First-principles data

ordered Rb0.5Na0.5PbAs in P3m1 | MS1 | effective mass of electrons: 0.30 m₀
La2 Na1 S1 Se3 Tl1 in Pm | r2SCAN meta-GGA | hole effective mass (harmonic mean over directions): 0.406 m₀ | NaLa2TlSe4–NaLa2TlS4 mixing energy (P2/m endmembers as reference): -1.790 meV atom⁻¹
Mg3PdAu in Cmcm | DFT (PBEsol) | D(E) averaged from about 0.2 eV below to about 0.2 eV above EF: 0.293 states/eV per atom
Co2 Mn3 Ni4 Pt3 in P4mm | PBEsol+SOC | D(E) averaged from about 0.4 eV below to about 0.4 eV above EF: 1.268 states/eV per atom | largest local spin magnetic moment μ_spin: 3.399 μB | largest magnitude of the atomic orbital moment μL: 0.088 μB
Co1 Pd12 Rh2 in C2/m | HSE06 hybrid DFT (remark: doubtful: the cells may be in different spin or electronic states, so their differences needn't come from the stated change) | D(E) averaged from about 0.4 eV below to about 0.4 eV above EF: 0.570 states/eV per atom
ordered Al0.1In0.3Ga0.6P in P1 | DFT-LDA (remark: doubtful: it includes the strain energy of another functional's geometry) | E_form: -0.35 eV/atom
ordered Ga0.4Al0.6Sb in Cm | r2SCAN meta-GGA | mean atomic volume: 29.3 A^3/atom
In2 Lu1 Ni1 in Cmcm | DFT (PBEsol) | E_form: -0.44 eV/atom
Ag2 Al1 B1 Se4(100) surface in I-4, 11.5 Å film | HSE03 | ionization potential (IP): 6.01 eV
S1 Sb2 Te2 in R-3m, two-dimensional (2D) nanosheet, 1 layer | DFT-LDA | calculated minimum direct band gap: 0.948 eV
Mg1 Pb3 S2 Se2(11-20) surface in R3m, 6.2 Å film | DFT (PBEsol) | surface energy σ: 0.56 J/m²
WTiC2 in P31m | DFT (PBEsol) | D(E) averaged from about 0.4 eV below to about 0.4 eV above EF: 0.462 states/eV per atom | polycrystalline shear modulus in the Voigt-Reuss-Hill approximation: 83.67 GPa | VRH-averaged elastic modulus E: 226.2 GPa | elastic stiffness c11: 309.4 GPa | elastic stiffness c12: 204.1 GPa | elastic stiffness c13: 205.7 GPa
Ag1 Br6 Fr2 Lu1 in Fm-3m | r2SCAN meta-GGA | lattice constant a: 11.22 Å
Cu1 O3 Si1 in Pmma, substitutional P on the Si site, 25% P | MVS (remark: not the ground state) | net magnetic moment of the simulation cell (spin only): 3 μB | largest local spin magnetic moment μ_spin: 0.537 μB
Cu2 Ti3 in I4/mmm | PET-MAD-S 1.6 (machine-learned potential) | lowest optical phonon frequency at Γ (imaginary shown as negative): 150.1 cm^-1
Cd1 Zr1 in P4/nmm | v2-sregTM | D(E) averaged from about 0.2 eV below to about 0.2 eV above EF: 0.727 states/eV per atom | Fermi velocity averaged over the Fermi surface: 3.856 10⁵ m/s